Computed values

## trimethylsiloxy-functionalized α-cristobalite SiO2(101) (2.4 OSiMe3 and 2.4 OH per nm²) with adsorbed WCl5, molecular adsorption, coverage 0.61 nm⁻²
HSE06-D3//r2SCAN+rVV10 results
remark: not checked against measurements; distant slab atoms move, so it may depend on the cell's size; one of several forms of this termination
adsorption energy E_ads (negative = exothermic): -1.02 eV

## HBr on Ru(0001) with every fcc hollow filled by H, molecular adsorption, coverage 0.99 nm⁻²
rev-vdW-DF2 results
remark: not checked against measurements
adsorption energy E_ads (negative = exothermic): -0.18 eV

## H2Se on mono-H-terminated Si(100)-(2×1), both dimer atoms carrying one H each, molecular adsorption, coverage 0.85 nm⁻²
RPBE-D3//r2SCAN+rVV10 results
remark: not checked against measurements
adsorption energy E_ads (negative = exothermic): -0.19 eV

## H2 on chlorine-terminated monoclinic HfO2(-111) with terminal and bridging Cl densities of 2.3 and 6.9 per nm², molecular adsorption, coverage 0.76 nm⁻²
HSE06-D3//r2SCAN+rVV10 results
remark: not checked against measurements
adsorption energy E_ads (negative = exothermic): -0.09 eV